First-principles data

* (1 0 -1 -2)/(-1 6 -5 -16) asymmetric grain boundary (41°) in hcp Ru: r2SCAN excess volume per area 0.31 Å, shortest Ru-Ru distance 2.30 Å
* a-InGaZnO4 obtained at a quenching rate of 3 K ps⁻¹, O atom (bonded to 1 Ga and 2 Zn; to 1 In, 1 Ga and 2 Zn without the defect; 3.26 Å from the defect) at an O vacancy holding two H (charge 0; as two H on metals; the missing O was bonded to 1 In, 1 Ga and 1 Zn; nearest metals Zn at 2.1 Å, In at 2.1 Å, Zn at 2.7 Å, Ga at 3.0 Å and Ga at 3.1 Å): r2SCAN (remark: not checked against measurements; a learned potential made the glass; with the core hole its sign may differ) initial-state O 1s binding-energy shift (relative to its element's mean in the defect-free film) -0.17 eV, initial-state O 1s binding-energy shift (relative to the same atom without the defect) -0.50 eV
* gas-phase ligand-exchange reaction Ni(CH2CHCH2)2 + AlCl3 → Ni(CH2CHCH2)Cl + Al(CH2CHCH2)Cl2: transition-state theory with Eckart tunneling on ωB97M-V//ωB97X-D3(BJ) (remark: not checked against measurements; in ωB97M-V at 300 °C it's limited by the products' separation, so only an upper bound; a lower saddle may exist; overstated, as the saddle lies below the reactants) log10 of the rate constant in cm³ molecule⁻¹ s⁻¹ (100 °C, high-pressure limit) -22.4, log10 of the rate constant in cm³ molecule⁻¹ s⁻¹ (200 °C, high-pressure limit) -19.1, log10 of the rate constant in cm³ molecule⁻¹ s⁻¹ (300 °C, high-pressure limit) -17.1, log10 of the rate constant in cm³ molecule⁻¹ s⁻¹ (400 °C, high-pressure limit) -15.6
* the reaction CH3NCH* → CH2NCH* + H* on Ru/Si-terminated CsCl-type RuSi(110): optB88-vdW//rev-vdW-DF2 (remark: the same calculation in rev-vdW-DF2 missed its lab check) activation barrier from the adsorbed reactant 1.33 eV
* reaction cyclo[C(CH2CH3)CH2CH2CHCH]* → EtCpH* + H* on Ni-terminated δ-Ni2Si(100) (axes b < a < c), EtCpH: 1-ethylcyclopentadiene: harmonic transition-state theory on r²SCAN+rVV10//rev-vdW-DF2 (remark: the same calculation in rev-vdW-DF2 missed its lab check on barriers) log10 of the forward rate constant in s⁻¹ (200 °C) 11.9, log10 of the forward rate constant in s⁻¹ (300 °C) 12.0, log10 of the forward rate constant in s⁻¹ (400 °C) 12.1, log10 of the backward rate constant in s⁻¹ (300 °C, per site at unit coverages) 8.7
* one added water molecule (whole or as two hydroxyls) in amorphous In-Ga-Zn oxide (In:Ga:Zn = 2:3:1), at a site beside a void where it rests at charge 0 as two hydroxyls, with O bonded to Ga at 2.08 Å, In at 2.20 Å, In at 2.36 Å, and O bonded to In at 2.11 Å, In at 2.22 Å, Fermi level at the conduction band minimum, against water vapour: HISS (remark: a learned potential made the glass; not checked against measurements, and a related check on crystals missed; without dispersion; one site in one model) formation energy (charge 0) -0.77 eV
* amorphous gallium zinc oxide with an atomic Ga:Zn ratio of 5:1, Ga atom (bonded to 5 O; 3.17 Å from the defect) at an O vacancy holding one H (charge -1; as H on metal; the missing O was bonded to 3 Ga; nearest metals Ga at 1.5 Å, Ga at 1.7 Å, Ga at 2.1 Å, Ga at 3.2 Å and Ga at 3.4 Å): r2SCAN (remark: not checked against measurements; a learned potential made the glass; metals trap two of the electrons, and in HSE06 such forms are almost never as stable as charge +1; without the cell's charged background, about 0.2 eV higher per unit of positive charge; with the core hole its sign may differ) initial-state Ga 1s binding-energy shift (relative to its element's mean in the defect-free film) -0.43 eV, initial-state Ga 1s binding-energy shift (relative to the same atom without the defect) -0.45 eV
* cubic AlSb (aluminum antimonide) in #216, Sn-for-Sb substitution (Sn(Sb)), charge -1, no free-carrier scattering, 1e20 defects/cm³: r²SCAN + T-matrix and Boltzmann transport (remark: this method missed its lab check on dopants that give free carriers; the defect's scattering is probably a little low; the change in the bonds probably reaches beyond the atoms calculated) lattice thermal conductivity at 200 K 80.8 W/(m K), lattice thermal conductivity at 400 K 38.2 W/(m K), lattice thermal conductivity at 600 K 23.5 W/(m K)
* amorphous MoO3 with an OH density of 4.1 nm⁻², as a model of native Mo oxide, MoO2Cl2 adsorbed, 1.46 nm² cell: r²SCAN+rVV10 (remark: one patch of a glass that a learned potential made) change in the cell's dipole moment on adsorption (positive if its positive end points outward) -0.08 e Å, zero-point correction to the adsorption energy 0.03 eV, harmonic entropy of adsorption (250 °C, 1 bar) -184 J/(mol K)
* rhombohedral HgTaS2 in #166, r2SCAN structure: PBEsol + Boltzmann transport with a constant mean free path (remark: the same calculation in r2SCAN missed its lab check; without dispersion, so weakly bound layers or chains may lie too far apart; the lattice has imaginary phonons at 295 K in one or more functionals; so anisotropic that a polycrystal's value can lie far from the mean) ordinary weak-field Hall coefficient at 295 K (negative if electron-like) (field along a) -1.30 ×10⁻¹⁰ m³/C, ordinary weak-field Hall coefficient at 295 K (negative if electron-like) (field along c) -3.35 ×10⁻¹⁰ m³/C, ordinary weak-field Hall coefficient at 295 K (negative if electron-like) (averaged over directions) -1.99 ×10⁻¹⁰ m³/C
* hexagonal InN (indium nitride) in #186, inversion boundary (IDB* model) with (11-20) boundary plane: r2SCAN (remark: not checked against measurements) fault energy 243 mJ/m²
* gaseous Ti(SH)3, name: tris(sulfanyl)titanium: binary-encounter-Bethe (BEB) theory on Hartree-Fock orbitals with an ωB97M-V threshold (remark: not checked against measurements; its ionization threshold is unsure; Hartree-Fock's electronic state may differ from DFT's) electron-impact ionization rate coefficient (Maxwellian electrons, kT = 2 eV) 7.8e-16 m³/s, electron-impact ionization rate coefficient (Maxwellian electrons, kT = 3 eV) 5.3e-15 m³/s, electron-impact ionization rate coefficient (Maxwellian electrons, kT = 5 eV) 2.9e-14 m³/s, electron-impact ionization rate coefficient (Maxwellian electrons, kT = 10 eV) 1.3e-13 m³/s
* amorphous In2O3, O atom (bonded to 3 In; 2.91 Å from the defect) at an O vacancy (charge +2; the missing O was bonded to 4 In; nearest metals In at 2.2 Å, In at 2.4 Å, In at 2.4 Å, In at 2.7 Å and In at 4.0 Å): LAK on r²SCAN geometries (remark: such values missed their lab check; a learned potential made the glass) quadrupole coupling C_Q of ¹⁷O 5.90 MHz
* aqueous acid attack by H3O⁺ on cluster-modeled low-k organosilicate (Si(CH3)3-CH3) with hydrolytic Si-C bond rupture, 3 further explicit waters, etchant at 1 mol/L, dissociative path: LC-ωPBE-D3(BJ)/SMD//B3LYP-D4 (remark: this method missed its lab check; the change with temperature is unreliable; probably too high, as the hydronium must stay beside the bond) log10 of the Eyring rate per bond in s⁻¹ (80 °C, 1 mol/L of etchant) -11.6, log10 of the Eyring rate per bond in s⁻¹ (160 °C, 1 mol/L of etchant) -8.6
* the gas-phase dissociative electron attachment e⁻ + Cd(OH)2 → Cd(OH) + OH⁻: PBE0-D3(BJ)//ωB97X-D3(BJ) (remark: not checked against measurements) thermochemical threshold energy at 0 K 1.77 eV
* aqueous cleavage of the Si-N bond of Si(NHSiH3)3-NH2 (a cluster model of silicon nitride) by NH2OH (by its O), 3 further explicit waters, etchant at 1 mol/L, associative path: PBE0-D3(BJ)/SMD//B3LYP-D4 (remark: this method missed its lab check) Gibbs energy of the reactant complex relative to the separated reactants (25 °C) 14.0 kJ/mol, Gibbs energy of the first transition state relative to the separated reactants (Si-O forms, 25 °C) 67.4 kJ/mol, Gibbs energy of the intermediate relative to the separated reactants (adduct, 25 °C) 15.0 kJ/mol, Gibbs energy of the second transition state relative to the separated reactants (Si-N breaks, 25 °C) 22.1 kJ/mol, Gibbs energy of the product complex relative to the separated reactants (25 °C) -16.9 kJ/mol
* B2H6 on Si(110) whose top Si atoms each carry one H, coverage 0.80 per nm², intact: RPBE-D3//r²SCAN+rVV10 (remark: not checked against measurements) adsorption energy (negative if bound) -0.19 eV
* a-Zn2SiO4, reaction Si-O + HF → Si-F + H-O of one molecule with one Si-O bond, at one 1.65 Å bond picked as typical, with the attacked Si bonded to 4 O, and the leaving O to 1 Si and 2 Zn at angles of 117° and 134° to the bond: r²SCAN+rVV10 (remark: barely checked against measurements; a learned potential made the glass; other bonds change too; probably about 0.2 eV too low, to judge by coupled cluster on molecules; the search is unsure in glasses with a metal; the highest of 3 saddles; includes the molecule's move from another atom, where it may react more easily) activation barrier (from the molecule's lowest state beside the bond) 1.00 eV
* bare NiSi (010) substrate (Pnma axes, b < a, c), surface Ni atom (bonded to 6 Si, and to Ru of the adsorbate; 1.5 Å below the adsorbate-free surface's top heavy atom) beside reacted RuO4 (split into O3Ru (on Ni and Si) and O (on Si)), coverage 0.89 per nm²: r²SCAN on r²SCAN+rVV10 geometries (remark: the thin slab distorts; the surface is metastable, as it has a lower form; other products may be lower) Bader charge of Ni (ground state) -0.61 e, Bader charge of Ni (with the core hole, counting its charge) -0.18 e
* cubic Cu (copper) in #225, substitutional F-S pair (both on Cu sites), 108-site supercell, 2.91 Å apart, on lattice sites 2.53 Å apart, sharing no host neighbours: r2SCAN (remark: this method missed its lab check on indium's pairs in Cu and Ag) binding energy (positive if they attract) 0.492 eV
* Al(CH3CH(CH2)CH3)F2* decomposition to Al(CH3CH(CH2)CH3)F* + F* over the Al/Co-terminated (110) surface of CoAl: optB88-vdW//rev-vdW-DF2 (remark: this method puts whole depositions too far uphill) reaction energy (each species adsorbed separately) 0.68 eV
* Co substituting for Si at the asymmetric 61.9° grain boundary (1 -5 5)/(-7 -1 1) (Σ17) in fluorite CoSi2, lowest arrangement found, 3.96 antisite atoms per nm²: PBEsol (remark: not checked against measurements; may depend on the cell's size) segregation energy from a substitutional site in bulk CoSi2 (negative if bound) (mean per antisite atom) -1.74 eV
* amorphous SiN:H containing 20 at.% hydrogen (modeled as Si44N62H26), reaction Si-N + CH3OH → Si-OCH3 + H-N of one molecule with one Si-N bond, at one 1.76 Å bond picked as typical, with the attacked Si bonded to 4 N, and the leaving N to 1 H and 2 Si at angles of 103° and 121° to the bond, at the transition state: r²SCAN+rVV10 (remark: the glass is a bond-switching model; the attacked bond doesn't fully break) Bader charge of the attacked Si 3.06 e, Bader charge of the leaving N -1.91 e, Bader charge of the molecule's O -1.25 e, Bader charge of the transferred H 0.56 e
* adlayer of acac on Mo(321), 1.67 nm² cell, acac: acetylacetonate: RPBE//rev-vdW-DF2 (remark: not checked against measurements) mean formation energy per adsorbate (0.6 per nm², against CH4(g), H2O(g) and H2(g)) 4.36 eV, mean formation energy per adsorbate (1.2 per nm², against CH4(g), H2O(g) and H2(g)) 4.37 eV, mean formation energy per adsorbate (1.8 per nm², against CH4(g), H2O(g) and H2(g)) 4.29 eV, mean formation energy per adsorbate (2.4 per nm², against CH4(g), H2O(g) and H2(g)) 4.33 eV, mean formation energy per adsorbate (3.0 per nm², against CH4(g), H2O(g) and H2(g)) 4.97 eV, mean formation energy per adsorbate (3.6 per nm², against CH4(g), H2O(g) and H2(g)) 5.46 eV
* reaction AlH(N(CH3)2)* → AlH* + N(CH3)2* on Al-terminated θ-CuAl2(001): r²SCAN+rVV10//rev-vdW-DF2 (remark: this method puts whole depositions too far uphill) reaction energy (each species adsorbed separately) 0.28 eV
* the reaction Ir(Me-amd)(CO)2* → Ir(CO)2* + Me-amd* on Ir(111), Me-amd: N,N'-dimethylacetamidinate: r²SCAN+rVV10//rev-vdW-DF2 (remark: the same calculation in rev-vdW-DF2 missed its lab check; DFT didn't follow the whole path) activation barrier from the adsorbed reactant 0.24 eV, energy of the transition state relative to the gas-phase reactant -3.71 eV
* α-quartz SiO2 in P3221, C on O's site next to Ge on Si's site, charge 0, spin 1, about C1 symmetry, nucleus: O with 1 Si at 1.60 Å and 1 Ge at 1.74 Å, 2.93 Å from the atom with the most spin: HSE06 net p spin on the atom (in its PAW sphere) 0.011 electrons
* monoclinic hafnium oxide, Zr-for-Hf substitution (Zr(Hf)), neutral, averaged over directions: PBEsol (partly with r²SCAN force constants) + T-matrix and Boltzmann transport (remark: the same calculation in r2SCAN missed its lab check; the host's anharmonic force constants fit less well than usual) threshold defect concentration (lowering the lattice thermal conductivity at 300 K by 10%) 3.5e+20 cm⁻³
* gas-phase reaction MoO(OEt)4 → MoO(OEt)3 + OEt: ωB97M-V//PBE0-D3(BJ) (remark: not checked against measurements; unsure, as CCSD(T) disagrees) bond dissociation enthalpy at 298 K 256.8 kJ/mol, Gibbs energy of reaction at 298 K and 1 bar 190 kJ/mol, Gibbs energy of reaction at 500 K and 1 bar 144 kJ/mol, Gibbs energy of reaction at 700 K and 1 bar 99 kJ/mol
* the gas-phase dissociation HfI2 → HfI + I: r²SCAN-D4//ωB97X-D3(BJ) (remark: not checked against measurements; includes a large, rough spin-orbit shift) bond dissociation energy at 0 K 3.96 eV
* monoclinic HfZrO4 (HZO) in #7, Ti-for-Hf substitution (Ti(Hf)), polar orthorhombic phase, Hf and Zr in alternate (001) planes, charge +1, spin 1/2, about C1 symmetry, nucleus: Zr with 7 O at 2.03 to 2.29 Å, 2.29 Å from the atom with the most spin: PBEsol on HSE06 geometries (remark: hardly checked against measurements for such a metal; a lower, rearranged state exists; the isotropic part is numerically unsure by about 3 MHz; the isotropic part lacks core polarization) isotropic ⁹¹Zr hyperfine coupling a 3.42 MHz
* gas-phase dissociative ionization e⁻ + BMe2I → BMe2⁺ + I + 2 e⁻: B2GP-PLYP-D3(BJ)//ωB97X-D3(BJ) (remark: not checked against measurements) thermochemical threshold energy at 0 K 9.65 eV